Calculated properties

Formula	Symmetry	Theory	Result
orthorhombic TaV2C3 (tantalum vanadium carbide)	Immm	PBE	average distance d_avg from V to the 6 nearest atoms 2.129 angstrom
orthorhombic HfNbVTiO8	Pmmm	PBEsol	average distance d_avg from V to the 6 nearest atoms 1.986 angstrom
monoclinic Hf6NbVN8 (hafnium niobium vanadium nitride)	P2/m	PBEsol	average distance d_avg from V to the 6 nearest atoms 2.162 angstrom; average distance d_avg from Nb to the 6 nearest atoms 2.202 angstrom